According to r2SCAN meta-GGA, the nearest metal to an H on metal at an O vacancy holding one H (charge +1) in non-crystalline InGaZnO4 formed by cooling at 270 kelvin per picosecond (remark: such values missed their lab check; a learned potential made the glass; some sites include a lasting rearrangement of the glass) has a mean absolute ⁶⁷Zn quadrupolar coupling constant C_Q over 8 sites where that atom is Zn of 15.7 MHz, a minimum magnitude of the ⁶⁷Zn quadrupolar coupling constant C_Q over 8 sites where that atom is Zn of 10.4 MHz, an unsigned ⁶⁷Zn QCC (C_Q), max. over 8 Zn sites of 25.4 MHz, a site-to-site variation in the absolute ⁶⁷Zn quadrupole coupling constant C_Q (1σ, 8 zinc sites) of 5.0 MHz, a mean absolute ⁷¹Ga NQCC (C_Q) across 14 sites where that atom is Ga of 16.7 MHz and a min abs(C_Q) of ⁷¹Ga for 14 sites with Ga as that atom of 4.6 MHz.